Calculated properties

An O atom (bonded to 1 In, 1 Ga and 1 Zn; 2.77 Å from the defect) at an O vacancy holding one H (charge +1; as H on metal; the missing O was bonded to 1 In, 1 Ga and 1 Zn; nearest metals Ga at 2.0 Å, Zn at 2.0 Å, In at 2.5 Å, Zn at 3.2 Å and In at 3.4 Å) in InGaZnO₄ (amorphous) was studied in HSE06 on r²SCAN geometries (remark: such values missed their lab check; a learned potential made the glass), where its ¹⁷O QCC (C_Q) equals 4.38 MHz.